Crystal; Symmetry; Functional; Largest principal refractive index in the long-wavelength limit; E_0 (Wemple-DiDomenico model) [eV]
cubic Be7C2N2; Fd-3m, #227; r²SCAN with the gap of HSE06, with independent particles; 2.31; 9.4
α-calcium silicon nitride; -; r²SCAN with the gap of HSE06, with independent particles; 2.10; 8.7
monoclinic Sr3Ca2LuAlSn5O18; P21/m, #11; r²SCAN with the gap of HSE06, with independent particles; 1.95; 10.3
InAl3As4; Pmn21; r²SCAN+rVV10 with the gap of HSE06, with independent particles; 2.97; 4.7
monoclinic CuAlSi2N4; Pc, #7; r²SCAN+rVV10 with the gap of HSE06, with independent particles; 2.14; 9.5
Ca2ThGeMo2O12; I41/a; r²SCAN with the gap of HSE06, with independent particles; 2.05; 8.9
hexagonal aluminum orthoborate; P6322, #182; r²SCAN with the gap of HSE06, with independent particles; 1.74; 13.6
Lu4TiSn3O14; R-3m; r²SCAN with the gap of HSE06, with independent particles; 2.01; 9.8
CdBeTe2; I-42d; r²SCAN+rVV10 with the gap of HSE06, with independent particles; 2.71; 5.2
triclinic Be2Ga4Sn2GeO14; P1, #1; r²SCAN with the gap of HSE06, with independent particles; 1.89; 11.1